Computed values

Crystal, Case, Theory, Remark, "Impurity segregation energy from substitutional solution in bulk copper, energetically most favourable site (negative if bound) [eV]"
Si-doped Σ7(111) twist grain boundary in fcc Cu, one solute atom per 1.16 nm², r²SCAN, this method missed its lab check, -0.12